r2SCAN+rVV10 run on cubic AlSb(110)/hexagonal LiO(11-20) junction finished: separation work = 1.62 J m⁻², shortest nearest-neighbor distance across the interface = 1.71 Å, interface dipole = 1.84 eV
r2SCAN+rVV10 run on trigonal SnSe2(0001)/tetragonal TeO2(110) junction finished: separation work = 0.195 J m⁻², shortest nearest-neighbor distance across the interface = 3.42 Å, interface dipole = 0.137 eV
r2SCAN+rVV10 run on orthorhombic Cu3Sn(001)/cubic TaN(100) junction finished: separation work = 1.36 J m⁻², shortest nearest-neighbor distance across the interface = 2.27 Å, work function of Cu3Sn minus that of TaN = 1.52 eV
r2SCAN run on ZrCu2Zn (Fm-3m) finished: G-modulus = 50 GPa, E-modulus = 133 GPa
r2SCAN+rVV10 run on WS2 monolayer on a Nb(110) electrode finished: work of adhesion W_adh for rigid separation = 1.89 J m⁻², interfacial separation d_int = 2.04 Å, WF of the contact = 4.68 eV, E_vac(with sheet) − E_vac(without sheet) = -0.149 eV
r2SCAN+rVV10 with HSE06 band edges run on cubic LuNiSb(110)/hexagonal MoTe2(0001) heterostructure finished: barrier height for holes going from LuNiSb to MoTe2 = 0.899 eV, barrier height for electrons going from MoTe2 to LuNiSb = 0.0343 eV
r2SCAN with hybrid band edges run on Zr0.8La0.2O1.16N0.5 on 4H-SiC (remark: a learned potential made the glass) finished: ΔEv (barrier for holes from 4H-SiC into Zr0.8La0.2O1.16N0.5) = 1.02 eV
r2SCAN+rVV10 with HSE06 band edges run on rhombohedral KPrTe2(0001)/cubic GaAs(111)B heterostructure, lattice match 2 (remark: 4f levels left out) finished: barrier height for holes going from KPrTe2 to GaAs = -0.497 eV, barrier height for electrons going from GaAs to KPrTe2 = -0.202 eV
r2SCAN+rVV10 with HSE06 band edges run on tetragonal Cu2HgGeS4(110)/cubic La2Zr2O7(110) heterostructure finished: barrier height for holes going from Cu2HgGeS4 to La2Zr2O7 = 2.22 eV, barrier height for electrons going from La2Zr2O7 to Cu2HgGeS4 = -2.24 eV
r2SCAN with HSE06 band edges run on Ni3Fe/ZrO2 gate stack (remark: a learned potential made the glass; doubtful) finished: hole Schottky barrier = 3.53 eV
r2SCAN+rVV10 with HSE06 band edges run on R-3m CdCN2(01-12) on P6322 BaAl2O4(10-10), fit 2 finished: barrier height for holes going from CdCN2 to BaAl2O4 = 1.92 eV, barrier height for electrons going from BaAl2O4 to CdCN2 = -0.115 eV
HSE06+SOC run on ZnxCd1−xSe (x = 0.375)/Zn0.3125Cd0.125Mg0.5625S0.375Se0.625 heterojunction, strained to InP (001) finished: barrier height for electrons going from Zn0.375Cd0.625Se to Zn0.3125Cd0.125Mg0.5625S0.375Se0.625 = 0.739 eV, barrier height for holes going from Zn0.375Cd0.625Se to Zn0.3125Cd0.125Mg0.5625S0.375Se0.625 = 0.544 eV, theoretical band gap of Zn0.375Cd0.625Se = 1.62 eV, theoretical band gap of Zn0.3125Cd0.125Mg0.5625S0.375Se0.625 = 2.90 eV
HSE06+SOC run on ZnxCd1−xSe (x = 0.375)/Zn0.5625Cd0.4375S0.25Se0.5625Te0.1875 heterojunction, strained to InP (001) finished: barrier height for electrons going from Zn0.375Cd0.625Se to Zn0.5625Cd0.4375S0.25Se0.5625Te0.1875 = 0.205 eV, barrier height for holes going from Zn0.375Cd0.625Se to Zn0.5625Cd0.4375S0.25Se0.5625Te0.1875 = -0.215 eV, theoretical band gap of Zn0.375Cd0.625Se = 1.62 eV, theoretical band gap of Zn0.5625Cd0.4375S0.25Se0.5625Te0.1875 = 1.61 eV
r2SCAN+rVV10 run on tetragonal TiAlN2(110) [rock salt (100)]/orthorhombic YF3(010) junction (remark: this method failed a lab check: work of separation) finished: separation work = 0.658 J m⁻²
HSE06+SOC run on Hg0.125Mg0.875Se0.25Te0.75/HgxCd1−xTe (x = 0.125) heterojunction, strained to MgTe (110) finished: barrier height for electrons going from Hg0.125Mg0.875Se0.25Te0.75 to Hg0.125Cd0.875Te = -0.330 eV, barrier height for holes going from Hg0.125Mg0.875Se0.25Te0.75 to Hg0.125Cd0.875Te = -0.614 eV, theoretical band gap of Hg0.125Mg0.875Se0.25Te0.75 = 1.95 eV, theoretical band gap of Hg0.125Cd0.875Te = 1.01 eV
r2SCAN+rVV10 run on hexagonal BeO(10-10)/tetragonal BPO4(100) junction finished: separation work = 0.394 J m⁻², shortest nearest-neighbor distance across the interface = 1.87 Å, interface dipole = 1.27 eV
r2SCAN+rVV10 run on cubic YPt2(111)/trigonal SrZn2P2(0001) junction finished: shortest nearest-neighbor distance across the interface = 2.48 Å, interface dipole = -1.76 eV
r2SCAN+rVV10 run on hexagonal CuScO2(10-10)/tetragonal Bi2O2Se(112) junction, lattice match 2 finished: separation work = 0.544 J m⁻², shortest nearest-neighbor distance across the interface = 2.30 Å, interface dipole = 0.0323 eV
r2SCAN run on Os3Ti/ZrO2 gate stack (remark: a learned potential made the glass; this method failed a lab check: effective work function on HfO₂) finished: Φm,eff = 4.25 eV
r2SCAN+rVV10 with HSE06 band edges run on cubic Mg2Si(111)/tetragonal CaGeN2(001) heterostructure finished: barrier height for holes going from Mg2Si to CaGeN2 = 1.88 eV, barrier height for electrons going from CaGeN2 to Mg2Si = -1.59 eV
r2SCAN+rVV10 run on orthorhombic SrNbO3(101)/hexagonal Mg(0001) junction finished: separation work = 1.04 J m⁻², shortest nearest-neighbor distance across the interface = 2.12 Å, work function of SrNbO3 minus that of Mg = -1.84 eV
r2SCAN+rVV10 run on cubic MgO(100)/tetragonal CsN3(112) junction finished: separation work = 0.436 J m⁻², shortest nearest-neighbor distance across the interface = 2.29 Å, interface dipole = 1.27 eV
r2SCAN+rVV10 run on cubic K3OI(110)/hexagonal MoTe2(0001) junction finished: separation work = 0.311 J m⁻², shortest nearest-neighbor distance across the interface = 3.39 Å, interface dipole = -2.47 eV
r2SCAN+rVV10 run on cubic Co2FeGa(111)/hexagonal Ru(0001) junction finished: separation work = 4.59 J m⁻², shortest nearest-neighbor distance across the interface = 2.32 Å, work function of Co2FeGa minus that of Ru = -0.810 eV